formula & symmetry & case & functional & out-of-plane strain ε$_⊥$ for the (0001) orientation [%] \\
\hline
ordered In$_{0.75}$Ga$_{0.25}$Se & #156 & (0001)-plane biaxial strain: +1% & PBE+D3(BJ) & -0.618 \\
InAlO3 & P63/mmc & +2% biaxial strain in the (0001) plane & PBEsol & -1.773 \\
In$_2$SSe$_2$ & #164 & (0001)-plane biaxial strain: -1% & r²SCAN+D3(BJ) & 0.666 \\
alpha-gallium sesquioxide & #167 & (0001)-plane biaxial strain: +1% & PBEsol & -0.748 \\